Calculated properties

compound, space group, case, method, V/N [Å3/atom]
NiSrTeO6, P312, +2.4% biaxial strain in the (0001) plane, r2SCAN+rVV10, 13.4
Li2AlH5, P4/mmm, -, HSE06, 10.0
Mo3Ta4, P6/mmm, -, TM, 17.3
AlPdTa, I4mm, -, r2SCAN, 15.4
ZnIn3, Pm-3m, -, r2SCAN+D3(BJ)-ATM, 22.9
Hg2Zn2S3Te, P3m1, -, PET-OMAD-S (machine-learned potential), 24.0
MgSrO2, I41/amd, -, r2SCAN+D3(BJ), 13.4
Cu3LaGe, Cm, -, PET-OMat-S (machine-learned potential), 17.8
AlMgCa, Imma, -, MS2, 24.3
CaSiO2S, P4mm, -, r2SCAN, 13.4
Sn2SiGe3, P3m1, -, PET-MAD-S 1.6 (machine-learned potential), 26.4
SnGe5N8, F-43m, -, BEEF-vdW, 10.9